Calculated properties

1. Zr$_{2}$PtGe (010) surface (P2$_{1}$/m), 7.8-Å-thick slab: PET-OMat-S (machine-learned potential) surface energy 1.63 J/m2
2. cubic perovskite KTaO$_{3}$, S-for-O substitution, with 8.33% sulfur: optB88-vdW calculated widest gap near the Fermi level 2.006 eV, calculated gap between filled and empty levels 2.006 eV; vs observed: undoped KTaO3 (perovskite, Pm-3m): band gap 3.6 eV
3. hexagonal KLiSO$_{4}$, Cl-for-O substitution (2-fold site), 1/24 substitution: vdW-DF-cx net spin moment of the cell 1 μB, largest spin moment on one atom 0.363 μB
4. Al5As3Sb2 (Imm2): PET-MAD-S 1.6 (machine-learned potential) elastic Debye temperature 333.3 K
5. TiS2 (I41/amd), Ag substituting for Ti, 1 in 8: HSE06 calculated gap between filled and empty levels 0.000 eV
6. 1T-VS$_{2}$, Te-for-vanadium substitution, with 11.1% tellurium: HSE06+D3(BJ) net spin moment of the cell 4 μB, largest spin moment on one atom 1.634 μB
7. delafossite PdCoO$_{2}$: PBEsol volume 10.1 Å³/atom
8. VSi2 (I4/mmm), neutral Si vacancy, 27-atom cell, V-rich: LDA (remark: doubtful: it includes the strain energy of another functional's geometry) formation energy 2.70 eV
9. Zn$_{2}$TiO$_{4}$ (Fd$\bar{3}$m), neutral Ti-on-Zn antisite defect, 28-atom supercell, referenced to the pure elements: MS-B86bl (remark: doubtful: it includes the strain energy of another functional's geometry) formation energy -1.76 eV
10. MnIrPt$_{2}$ (P4/mmm), neutral Mn-on-Pt antisite defect, 32-atom supercell, referenced to the pure elements: OFR2 (remark: doubtful: it includes the strain energy of another functional's geometry) formation energy -0.24 eV
11. AgCuS$_{6}$ (P$\bar{1}$): LDA density of states within about 0.4 eV of the Fermi level 0.296 states/eV per atom
12. CsKS (P4/nmm): PET-MAD-S 1.6+D3(BJ) (machine-learned potential) volume 35.0 Å³/atom
13. Sc$_{3}$PdAg$_{3}$O$_{8}$ (C2/m), Cu-for-Ag substitution (site 2 of 2), 1/6 substitution: vdW-DF2 (remark: doubtful: it includes the strain energy of another functional's geometry) substitution energy -0.24 eV
14. Mg$_{5}$Rh$_{6}$Bi (Cmmm): PBEsol bulk modulus 136 GPa
15. Y$_{4}$TaN$_{5}$ (110) surface (I4), 5.3-Å-thick slab: PET-OMat-S (machine-learned potential) surface energy 1.45 J/m2
16. AgCdGaTe$_{3}$ (010) surface (Cm), 6.7-Å-thick slab: HISS+SOC calculated band gap 1.97 eV
17. EuZnSbF (P4/nmm): r2SCAN net magnetic moment 1.74 μB/atom
18. rock-salt USb (110) surface, 8.6-Å-thick slab: r2SCAN density of states within about 0.2 eV of the Fermi level 0.346 states/eV per atom, spin polarisation near the Fermi level 67.59 %, largest spin moment on one atom 2.923 μB
19. Ca$_{2}$AgCu$_{2}$ (C2/c): r2SCAN volume 21.2 Å³/atom
20. Pd6AlSn2 (P-62m), (10-10) surface, 12.1 Å film: HSE06 (remark: doubtful: it includes the strain energy of another functional's geometry) surface energy 1.30 J/m2
21. ScRh$_{2}$NiB (P4/mmm), neutral Ni vacancy defect, 30-atom supercell, referenced to the pure elements: PET-OMat-S (machine-learned potential) formation energy 1.05 eV
22. BaScCuSe$_{3}$ (P2$_{1}$/m): TM (remark: doubtful: it includes the strain energy of another functional's geometry) formation energy -1.54 eV/atom
23. Ti$_{4}$Nb$_{3}$ (I4/mmm): HSE06 (remark: doubtful: it includes the strain energy of another functional's geometry) formation energy 0.12 eV/atom
24. LiCNS (Pnma), (010) surface, 7.3 Å film: HSE06 (remark: doubtful: the cells may differ in a second way, such as a distortion that only some of them made, so their differences needn't come from the stated change) ionization energy 7.12 eV